{"formula": "non-crystalline InGaZnO₄ formed by cooling at 270 kelvin per picosecond", "case": "O atom (bonded to 3 Ga and 1 Zn; to 3 Ga without the defect; 3.77 Å from the defect) at an O vacancy (charge +2; the missing O was bonded to 1 In, 2 Ga and 1 Zn; nearest metals Ga at 2.1 Å, In at 2.2 Å, Ga at 2.3 Å, Zn at 2.4 Å and Ga at 3.6 Å)", "xc": "r²SCAN", "remark": "not checked against measurements; a learned potential made the glass; without the cell's charged background, about 0.2 eV higher per unit of positive charge; with the core hole its sign may differ", "initial-state O 1s binding-energy shift (relative to its element's mean in the defect-free film) [eV]": 0.13, "initial-state O 1s binding-energy shift (relative to the same atom without the defect) [eV]": 0.01}